1. amorphous Al2O3 with 7.2 OH per nm², reaction O-H* + Ru(EtCp)2 → O-Ru(EtCp)* + EtCpH (Ru(EtCp)2 = bis(ethylcyclopentadienyl)ruthenium) at a full inhibitor layer of aniline (bound by aniline + OH* → C6H6N* + H2O; 4.5 per nm²), less one molecule per cell,, 1.11 nm² cell, gas at 10 Pa: transition-state theory on rev-vdW-DF2//r²SCAN+rVV10 (remark: not checked against measurements; a surface atom is drawn up, over an unknown barrier; crowded by its periodic images; from a constrained structure, not a true saddle; one patch of a glass that a learned potential made; the slab has a lower form; with estimated vibrations) log10 of the rate constant of the reaction from the adsorbed state in s⁻¹ (250 °C) -31.8
2. methylated a-SiO2 representing SiOCH, with surface densities of 2.8 nm⁻² for Si-CH3 and 1.4 nm⁻² for OH, reaction O-H* + Ru(tmm)(CO)3 → O-Ru(CO)3(tmm·H)* (Ru(tmm)(CO)3 = tricarbonyl(trimethylenemethane)ruthenium) at a full inhibitor layer of methanesulfonic acid (bound by MeSO3H + OH* → CH3SO3* + H2O; 0.7 per nm²), 1.45 nm² cell, gas at 10 Pa: transition-state theory on HSE06-D3(BJ)//r²SCAN+rVV10 (remark: not checked against measurements; one patch of a glass that a learned potential made; the slab may have a lower form; with estimated vibrations) log10 of the rate constant of the reaction from the adsorbed state in s⁻¹ (250 °C) -12.0
3. OH-terminated amorphous HfO2 (6.7 OH nm⁻²), reaction SiH3Me → SiH2Me* + H* (SiH3Me = methylsilane), 1.19 nm² cell, gas at 10 Pa: transition-state theory on ωB97M-V//r²SCAN+rVV10 (remark: r2SCAN+rVV10 missed its lab check on sticking probabilities; one patch of a glass that a learned potential made; with estimated vibrations) log10 of the rate constant of the reaction from the adsorbed state in s⁻¹ (250 °C) 3.5
4. hydroxylated m-ZrO2(-111) slab carrying 4.5 bridging OH per nm², reaction Ru(chd)(CO)3 → RuC9H8O3* (in which its C bonds to the surface's O; Ru(chd)(CO)3 = tricarbonyl(1,3-cyclohexadiene)ruthenium), 1.33 nm² cell, gas at 10 Pa: transition-state theory on HSE06-D3(BJ)//r²SCAN+rVV10 (remark: r2SCAN+rVV10 missed its lab check on sticking probabilities; with estimated vibrations) log10 of the rate constant of the reaction from the adsorbed state in s⁻¹ (250 °C) 1.7
5. amorphous Si3N4 with surface densities of 4.3 NH2 and 4.3 NH per nm², reaction N-H* + HfCl4 → N-HfCl3* + HCl at a full inhibitor layer of trichloro(propyl)silane (bound by Si(nPr)Cl3 + H* → SiC3H7Cl2* + HCl; 2.6 per nm²), less one molecule per cell,, 1.16 nm² cell, gas at 10 Pa: transition-state theory on rev-vdW-DF2//r²SCAN+rVV10 (remark: not checked against measurements; an unconfirmed saddle; its edge-sharing tetrahedra may be unusually reactive; one patch of a glass that a learned potential made; the slab has a lower form; with estimated vibrations) log10 of the rate constant of the reaction from the adsorbed state in s⁻¹ (250 °C) -2.4
6. bare Mo(110) slab, reaction MoO2Cl2 → MoO2Cl* + Cl* at a full inhibitor layer of HCOOH (bound by HCOOH → CHO2* + ½ H2; 7.2 per nm²), 1.54 nm² cell, gas at 10 Pa: transition-state theory on optB88-vdW//r²SCAN+rVV10 (remark: not checked against measurements; the adsorbed precursor is ionized, so this holds only at about one per cell; the top may be a constrained point on the way into the layer; with estimated vibrations) log10 of the rate constant of the reaction from the adsorbed state in s⁻¹ (400 °C) -0.3
7. H-terminated Si(100)-(2×1), one H per surface dimer atom, reaction Si-H* + SiHCl3 → Si-SiHCl2* + HCl, 1.18 nm² cell, gas at 10 Pa: transition-state theory on ωB97M-V//r²SCAN+rVV10 (remark: r2SCAN+rVV10 missed its lab check on sticking probabilities; with estimated vibrations) log10 of the rate constant of the reaction from the adsorbed state in s⁻¹ (250 °C) -7.5
8. clean TiN (100) facet, reaction [C4H9S]* + MoOF4 → F* + [C4H9S]MoOF3* at a full inhibitor layer of butanethiol (bound by BuSH → C4H9S* + ½ H2; 5.6 per nm²), less one molecule per cell,, 1.78 nm² cell, gas at 10 Pa: transition-state theory on optB88-vdW//r²SCAN+rVV10 (remark: not checked against measurements; from a constrained structure, not a true saddle; the adsorbed precursor is ionized, so this holds only at about one per cell; the rate leaves out the wait in a deeper state, so may be far too fast; the reference layer relaxed to a lower form; the top may be a constrained point on the way into the layer; with estimated vibrations) log10 of the rate constant of the reaction from the adsorbed state in s⁻¹ (400 °C) 8.2
9. bare Ru(0001) slab, reaction [C3H7O]* + Hf(NMe2)4 → NMe2* + [C3H7O]Hf(NMe2)3 (Hf(NMe2)4 = tetrakis(dimethylamido)hafnium) at a full inhibitor layer of isopropanol (bound by iPrOH → C3H7O* + ½ H2; 3.8 per nm²), 1.57 nm² cell, gas at 10 Pa: transition-state theory on rev-vdW-DF2//r²SCAN+rVV10 (remark: not checked against measurements; from a constrained structure, not a true saddle; the top may be a constrained point on the way into the layer; with estimated vibrations) log10 of the rate constant of the reaction from the adsorbed state in s⁻¹ (250 °C) -4.0
10. bare Cu(111) slab, reaction Ru(EtCp)(NC4H4) → Ru(EtCp)* + NC4H4* (Ru(EtCp)(NC4H4) = (ethylcyclopentadienyl)(pyrrolyl)ruthenium), 0.88 nm² cell, gas at 10 Pa: transition-state theory on optB88-vdW//r²SCAN+rVV10 (remark: r2SCAN+rVV10 missed its lab check on sticking probabilities; a lower, reacted state exists; crowded by its periodic images) log10 of the rate constant of the reaction from the adsorbed state in s⁻¹ (250 °C) 0.9
11. a-WO3 with 4.1 OH/nm² (W native oxide model), reaction AcOH → OAc* + H* (by O-H scission; AcOH = acetic acid), 1.46 nm² cell, gas at 10 Pa: transition-state theory on HSE06-D3(BJ)//r²SCAN+rVV10 (remark: r2SCAN+rVV10 missed its lab check on sticking probabilities; a higher saddle may lie on the way; an unconfirmed saddle; one patch of a glass that a learned potential made; with estimated vibrations) log10 of the rate constant of the reaction from the adsorbed state in s⁻¹ (250 °C) 5.8
12. OH-terminated amorphous Ta2O5 (4.7 OH nm⁻²), reaction O-[C5H13O2Si]* + HfCl4 → O-HfCl3* + [C5H13O2Si]Cl at a full inhibitor layer of trimethoxy(propyl)silane (bound by Si(nPr)(OMe)3 + H* → SiC5H13O2* + CH4O; 1.6 per nm²), less one molecule per cell,, 1.27 nm² cell, gas at 10 Pa: transition-state theory on optB88-vdW//r²SCAN+rVV10 (remark: not checked against measurements; one patch of a glass that a learned potential made; the slab has a lower form; with estimated vibrations) log10 of the rate constant of the reaction from the adsorbed state in s⁻¹ (250 °C) -11.2
13. bare W(110) slab, reaction [C2H3O2]* + Mo(NMe2)4 → NMe2* + [C2H3O2]Mo(NMe2)3* (Mo(NMe2)4 = tetrakis(dimethylamido)molybdenum) at a full inhibitor layer of acetic acid (bound by AcOH → C2H3O2* + ½ H2; 7.4 per nm²), 1.48 nm² cell, gas at 10 Pa: transition-state theory on rev-vdW-DF2//r²SCAN+rVV10 (remark: not checked against measurements; from a constrained structure, not a true saddle; with estimated vibrations) log10 of the rate constant of the reaction from the adsorbed state in s⁻¹ (250 °C) -72.9
14. OH-terminated amorphous TiO2 (4.1 OH nm⁻²), reaction [C5H6N]* + Ru(tmm)(CO)3 → [C5H6N]Ru(tmm)(CO)2* + CO (Ru(tmm)(CO)3 = tricarbonyl(trimethylenemethane)ruthenium) at a full inhibitor layer of pyridine (bound by pyridine + H* → C5H6N*; 1.4 per nm²), less one molecule per cell,, 1.46 nm² cell, gas at 10 Pa: transition-state theory on ωB97M-V//r²SCAN+rVV10 (remark: not checked against measurements; an unconfirmed saddle; one patch of a glass that a learned potential made; with estimated vibrations) log10 of the rate constant of the reaction from the adsorbed state in s⁻¹ (250 °C) -4.7
15. amorphous InGaZnO4 with 6.9 OH per nm², reaction O-H* + Ru(EtCp)2 → O-Ru(EtCp)* + EtCpH (Ru(EtCp)2 = bis(ethylcyclopentadienyl)ruthenium) at a full inhibitor layer of butanethiol (bound by BuSH + OH* → C4H9S* + H2O; 5.2 per nm²), 1.16 nm² cell, gas at 10 Pa: transition-state theory on rev-vdW-DF2//r²SCAN+rVV10 (remark: not checked against measurements; from a constrained structure, not a true saddle; one patch of a glass that a learned potential made; the slab has a lower form; with estimated vibrations) log10 of the rate constant of the reaction from the adsorbed state in s⁻¹ (250 °C) -44.1
16. Cu2O(100) with 5.6 bridging OH per nm² (a model of copper's native oxide), reaction O-[C6H11]* + HfCl4 → O-HfCl3* + [C6H11]Cl at a full inhibitor layer of 3-hexyne (bound by hexyne + H* → C6H11*; 2.8 per nm²), less one molecule per cell,, 1.43 nm² cell, gas at 10 Pa: transition-state theory on optB88-vdW//r²SCAN+rVV10 (remark: not checked against measurements; a higher saddle may lie on the way; a surface atom is drawn up, over an unknown barrier; an unconfirmed saddle; other bonds change too; with estimated vibrations) log10 of the rate constant of the reaction from the adsorbed state in s⁻¹ (250 °C) -19.1